DFT results

With revPBE+D3, we obtain for KF (Fm-3m) a rigidity modulus μ of the isotropic aggregate of 16.4 GPa, an orientation-averaged Young's modulus of 41.3 GPa, a Poisson coefficient ν in the isotropic approximation of 0.256, an elastic tensor component C11 of 62.3 GPa, an elastic tensor component C12 of 11.1 GPa and an elastic tensor component C13 of 11.1 GPa. Experiment gives it a shear modulus of 16 GPa, a Young's modulus of 41 GPa, a Poisson's ratio of 0.275 (rock salt, 295 K, Hill average of single-crystal constants, ultrasonic pulse), a C11 of 65.6 GPa (NaCl type, single crystal, 298 K) and a C12 of 14.9 GPa (rock salt, single crystal).
With LAK, we obtain for WNa3O4Cl (P4/nmm) (on the r2SCAN structure) a theoretical bandgap of 5.23 eV.
With r²SCANh, we obtain for rutile MgF2 (P42/mnm) (on the r2SCAN structure) a theoretical bandgap of 9.16 eV. Experiment gives MgF2 (P42/mnm) an optical gap of 11.8 eV (single crystal, approximate one-photon absorption edge).
Calculations on double perovskite EuBa2SbO6 with r2SCAN meta-GGA yield a magnetic moment per atom of 0.60 Bohr magnetons per atom.
With optB88-vdW, we obtain for tetragonal MoBaO4 a rigidity modulus μ of the isotropic aggregate of 25.9 GPa, an orientation-averaged Young's modulus of 68.4 GPa, a Poisson coefficient ν in the isotropic approximation of 0.322, an elastic tensor component C11 of 97.8 GPa, an elastic tensor component C12 of 57.1 GPa and an elastic tensor component C13 of 45.6 GPa.
Calculations on InAgTe2 (I-42d) with vdW-DF2 yield a unit-cell parameter a of 6.791 angstrom and a c-axis length of 13.386 angstrom. When it is measured, a = 6.43, c = 12.59 Å (chalcopyrite).
Calculations on Mn3O4 (I41/amd) (on the r2SCAN+U structure) with CAM-B3LYP yield a theoretical direct band gap of 6.04 eV.
With G₀W₀@PBE, we obtain for Bi2Cs3Br9 (P-3m1) (on the r2SCAN+rVV10 structure) a theoretical direct band gap of 3.92 eV. When Bi2Cs3Br9 (P-3m1) is measured, the band gap is 2.59 eV (undoped).